According to HSE06 hybrid DFT, Ba2Sb2O7 in Imma has a crystal density of 6.467 g/cc, an average nearest-neighbor distance ⟨dNN⟩ of 2.076 Å, a unit cell dimension a of 7.662 Å, a b of 10.60 Å, a c of 7.972 Å and an average of the 8 shortest interatomic distances from the Ba site of 2.753 Å. According to r2SCAN meta-GGA, Na2ZnHfSeS3 in Cm has a calculated band-gap energy of 2.1 eV.